With LAK on r2SCAN geometries, we obtain for an O atom (bonded to 1 In, 1 Ga and 2 Zn; 2.83 Å from the defect) at interstitial H (charge -1; as a hydroxyl; nearest metals Ga at 2.5 Å, In at 2.6 Å, In at 2.8 Å, In at 2.8 Å and In at 3.1 Å) in low-density amorphous structure of InGaZnO4 at 5.24 grams per cubic centimetre (remark: such values missed their lab check; a learned potential made the glass; metals trap two of the electrons, and in HSE06 such forms are almost never as stable as charge +1) a quadrupole coupling C_Q of ¹⁷O of 2.98 MHz.